Simulation summary

r2SCAN with spin–orbit coupling run on InSbS [#12] (remark: The undoped crystal's own electrons and holes change the coefficient by 10 μV/K or more up to 10¹⁸ per cm³ at 900 K, and the second set's often at heavier doping and lower temperature too. Those values hang on the gap, and on giving electrons and holes the same relaxation time. r2SCAN usually makes a gap too narrow. HSE06 gives these bands a gap of 1.34 eV) finished: Seebeck coefficient at zero doping and 600 K with 1/τ(E) ∝ DOS(E) = -852 μV K⁻¹, Seebeck coefficient at zero doping and 900 K with 1/τ(E) ∝ DOS(E) = -566 μV K⁻¹
DFT (r2SCAN) run on CaSn(BO3)2 [#148], O 1s core-level photoemission, reference: IrO2, in space group 136 finished: binding energy with respect to the top of the valence band = 528.90 eV, core-level binding energy shift = -1.10 eV, initial-state component of the XPS chemical shift = -3.63 eV, relaxation contribution to the binding energy shift = 2.53 eV
DFT (r2SCAN) run on USi3 [#221] finished: maximum phonon frequency = 333 cm^-1, average phonon wavenumber = 219 cm^-1, Θ_D from the first moment of the phonon DOS = 420 K, largest gap in the phonon spectrum = 99 cm^-1, ZPE = 40.8 meV per atom, specific heat capacity at constant volume c_V (T = 298 K) = 0.279 kJ/(kg K)
DFT (r2SCAN) run on GeSiO4 [#152] finished: pressure derivative of the highest mode frequency = 0.7 cm-1/GPa, mode Grüneisen parameter of the highest-frequency phonon = 0.02, smallest Gruneisen parameter of phonon modes at 50 cm-1 and above = -0.13, B_0 = 42 GPa
DFT (r2SCAN) run on Fe3B2 [P4/mbm] finished: Fe-projected mean phonon frequency = 250 cm^-1, B-projected mean phonon frequency = 535 cm^-1
r2SCAN+rVV10 run on KDy2Cl7 [#14], T/K = 300 finished: median group velocity v_g of the heat carriers in the direction of maximum thermal conductivity = 1.2 km/s, median τ_ph (heat carriers, highest-κ direction) = 1.9 ps
DFT (r2SCAN) run on NiCuZn2 [#123] finished: ρ (I ∥ a) at room temperature = 6.2 micro-ohm cm, electrical resistivity along the c axis at room temperature = 3.8 micro-ohm cm
HSE06 with spin–orbit coupling run on CsLi(NH2)2 [#180], free holes (remark: The holes are so heavy that they may hop rather than move in bands, which the calculation assumes) finished: Seebeck coefficient at 600 K and a carrier concentration of 1e+18 cm⁻³ = 790 μV K⁻¹, Seebeck coefficient at 600 K and a carrier concentration of 1e+19 cm⁻³ = 591 μV K⁻¹, Seebeck coefficient at 600 K and a carrier concentration of 1e+20 cm⁻³ = 392 μV K⁻¹, Seebeck coefficient at 600 K and a carrier concentration of 1e+21 cm⁻³ = 187 μV K⁻¹
r2SCAN+rVV10 run on RhSbS4 [#12] finished: closest Rh–S contact distance = 2.37 Å, closest Sb–S contact distance = 2.49 Å
PBEsol with spin–orbit coupling run on Sc3IrZn3Ge2 [#189] finished: ⟨v_F²⟩^(1/2) = 0.34 ×10⁶ m/s, Allen–Dynes logarithmically averaged phonon energy = 14 meV, coupling-weighted RMS phonon energy = 18 meV, λ⟨ω²⟩ = 130 meV², λ-weighted median phonon energy = 17 meV, maximum phonon energy = 32 meV
DFT (r2SCAN) run on YMoN3 [#15] finished: B_0 = 44 GPa
r2SCAN+rVV10 run on HgGa4Sb4Te [R3m], at 300 K finished: grain-interior phonon thermal conductivity parallel to a at 100 nm grain size = 3.3 W/(m·K), intragranular κ_lat along the b axis (grain size 100 nm) = 3.3 W/(m·K), c-axis lattice thermal conductivity of a single 100 nm grain = 0.75 W/(m·K)
HSE06 with spin–orbit coupling run on Bi2Te3 [#160] finished: conductivity-to-relaxation-time ratio (undoped, a direction, 300 K) = 0.039 ×10¹⁸ per Ω m s, conductivity-to-relaxation-time ratio (undoped, a direction, 600 K) = 1.1 ×10¹⁸ per Ω m s, conductivity-to-relaxation-time ratio (undoped, a direction, 900 K) = 3.8 ×10¹⁸ per Ω m s, undoped electrical conductivity over relaxation time along the c axis at room temperature = 0.0069 ×10¹⁸ per Ω m s, undoped electrical conductivity over relaxation time along the c axis at 600 K = 0.18 ×10¹⁸ per Ω m s, undoped electrical conductivity over relaxation time along the c axis at 900 K = 0.77 ×10¹⁸ per Ω m s
HSE06 with spin–orbit coupling run on BaPt(SO4)2 [#12], free holes (remark: The holes are so heavy that they may hop rather than move in bands, which the calculation assumes) finished: Seebeck coefficient at room temperature and a carrier concentration of 1e+18 cm⁻³ = 752 μV K⁻¹, Seebeck coefficient at room temperature and a carrier concentration of 1e+19 cm⁻³ = 554 μV K⁻¹, Seebeck coefficient at room temperature and a carrier concentration of 1e+20 cm⁻³ = 355 μV K⁻¹, Seebeck coefficient at room temperature and a carrier concentration of 1e+21 cm⁻³ = 151 μV K⁻¹
DFT (r2SCAN) run on alpha-ZrSi [#62], T/K = 600 finished: frequency ω at which the normalized cumulative κ_L reaches 50% = 96 cm^-1, frequency ω at which the normalized cumulative κ_L reaches 90% = 152 cm^-1
DFT (r2SCAN) run on Ca4HfN4 [#2] finished: average ħω_LO = 61 meV
DFT (r2SCAN) run on Ba2SnOF6 [Cc] finished: root mean square displacement (RMSD) of Ba along the crystallographic a axis at 298 K = 0.097 Å, u_rms(Ba) along b at 298 K = 0.095 Å, r.m.s. amplitude of thermal vibration of Ba along the c-axis at T = 298 K = 0.091 Å, root mean square displacement (RMSD) of Sn along the crystallographic a axis at 298 K = 0.080 Å, u_rms(Sn) along b at 298 K = 0.082 Å, r.m.s. amplitude of thermal vibration of Sn along the c-axis at T = 298 K = 0.068 Å
r2SCAN+U run on MgCrBO4 [#62], T/K = 600 finished: lattice thermal conductivity = 9.8 W/(m·K), k_L (no isotope scattering) = 10 W/(m·K), phonon thermal conductivity for a grain size of 100 nm = 7.4 W/(m·K), lattice contribution to the thermal diffusivity = 2.5 mm²/s, isochoric volumetric heat capacity = 3.94 MJ/(m³ K), heat-capacity-weighted phonon–phonon linewidth in per cent of frequency = 1.8
DFT (r2SCAN) run on Nb2RuPtSn2 [#122], T/K = 300 finished: lattice thermal conductivity = 12 W/(m·K), k_L (no isotope scattering) = 12 W/(m·K), phonon thermal conductivity for a grain size of 100 nm = 5.9 W/(m·K), lattice contribution to the thermal diffusivity = 5.9 mm²/s, isochoric volumetric heat capacity = 1.96 MJ/(m³ K), heat-capacity-weighted phonon–phonon linewidth in per cent of frequency = 0.46
DFT (r2SCAN) run on Ca2MgN2 [P21/c] finished: root mean square displacement (RMSD) of Ca along the crystallographic a axis at 298 K = 0.089 Å, u_rms(Ca) along b at 298 K = 0.083 Å, r.m.s. amplitude of thermal vibration of Ca along the c-axis at T = 298 K = 0.088 Å, root mean square displacement (RMSD) of Mg along the crystallographic a axis at 298 K = 0.085 Å, u_rms(Mg) along b at 298 K = 0.084 Å, r.m.s. amplitude of thermal vibration of Mg along the c-axis at T = 298 K = 0.082 Å
DFT (r2SCAN) run on cubic diamond (C), T/K = 300 finished: frequency ω at which the normalized cumulative κ_L reaches 50% = 484 cm^-1, frequency ω at which the normalized cumulative κ_L reaches 90% = 811 cm^-1
DFT (r2SCAN) run on marcasite-type FeP2 [Pnnm], at 300 K finished: frequency at 50% cumulative lattice thermal conductivity for 100 nm grains = 229 cm^-1, frequency at 90% cumulative lattice thermal conductivity for 100 nm grains = 347 cm^-1
DFT (r2SCAN) run on Ba6Sc2W3O18 [#166] finished: highest infrared-active longitudinal optical mode frequency = 864 cm^-1
HSE06 with spin–orbit coupling run on Ge4SeS3 [#2], electron transport finished: Seebeck coefficient at 900 K and a carrier concentration of 1e+18 cm⁻³ = -703 μV K⁻¹, Seebeck coefficient at 900 K and a carrier concentration of 1e+19 cm⁻³ = -505 μV K⁻¹, Seebeck coefficient at 900 K and a carrier concentration of 1e+20 cm⁻³ = -308 μV K⁻¹, Seebeck coefficient at 900 K and a carrier concentration of 1e+21 cm⁻³ = -120 μV K⁻¹
r2SCAN with spin–orbit coupling run on GaAl3N4 [Pm], holes finished: Seebeck coefficient at room temperature and a carrier concentration of 1e+18 cm⁻³ = 642 μV K⁻¹, Seebeck coefficient at room temperature and a carrier concentration of 1e+19 cm⁻³ = 445 μV K⁻¹, Seebeck coefficient at room temperature and a carrier concentration of 1e+20 cm⁻³ = 253 μV K⁻¹, Seebeck coefficient at room temperature and a carrier concentration of 1e+21 cm⁻³ = 105 μV K⁻¹
r2SCAN+U+rVV10 run on CrH2P3O10·2H2O [#13] (remark: has imaginary modes) finished: lowest phonon frequency ω_min (imaginary shown as negative) = -27 cm^-1, maximum phonon frequency = 3758 cm^-1, highest Γ-point LO phonon wavenumber = 3758 cm^-1
DFT (r2SCAN) run on K2MgRuH6 [#164] finished: maximum phonon frequency = 1724 cm^-1, average phonon wavenumber = 675 cm^-1, Θ_D from the first moment of the phonon DOS = 1294 K, largest gap in the phonon spectrum = 408 cm^-1, ZPE = 125.5 meV per atom, specific heat capacity at constant volume c_V (T = 298 K) = 0.643 kJ/(kg K)
DFT (r2SCAN) run on La2MnAgAs2O2 [#115] finished: cell volume per atom = 19.6 Å³/atom
DFT (r2SCAN) run on LaGeSbO6 [P312] finished: static dielectric constant κ = 14.4
HSE06 with spin–orbit coupling run on Ge2SeS [P21/m], holes finished: Seebeck coefficient at 600 K and a carrier concentration of 1e+18 cm⁻³ = 655 μV K⁻¹, Seebeck coefficient at 600 K and a carrier concentration of 1e+19 cm⁻³ = 457 μV K⁻¹, Seebeck coefficient at 600 K and a carrier concentration of 1e+20 cm⁻³ = 265 μV K⁻¹, Seebeck coefficient at 600 K and a carrier concentration of 1e+21 cm⁻³ = 98 μV K⁻¹
r2SCAN with spin–orbit coupling run on NaTlO2 [#166], free holes (remark: The undoped crystal's own electrons and holes change the coefficient by 10 μV/K or more up to 10¹⁹ per cm³ at 900 K, and the second set's often at heavier doping and lower temperature too. Those values hang on the gap, and on giving electrons and holes the same relaxation time. r2SCAN usually makes a gap too narrow. HSE06 gives these bands a gap of 1.80 eV) finished: Seebeck coefficient at 900 K and a carrier concentration of 1e+18 cm⁻³ = 110 μV K⁻¹, Seebeck coefficient at 900 K and a carrier concentration of 1e+19 cm⁻³ = 692 μV K⁻¹, Seebeck coefficient at 900 K and a carrier concentration of 1e+20 cm⁻³ = 512 μV K⁻¹, Seebeck coefficient at 900 K and a carrier concentration of 1e+21 cm⁻³ = 318 μV K⁻¹
r2SCAN+U and HSE06 run on langasite Ba3Co3(TeO6)(PO4)2 (remark: signs depend on the cell's orientation) finished: piezoelectric stress constant (e11) = -0.43 C m⁻², piezoelectric stress constant (e14) = 0.08 C m⁻²